DFT results

HSE06 predicts that ordered In0.8Ga0.2As0.2Sb0.8 (space group Imm2) has a theoretical energy gap of 0.18 eV. r²SCAN+SOC predicts that CsCl-type CoSc has a net spin moment of 0.13 Bohr magnetons per atom.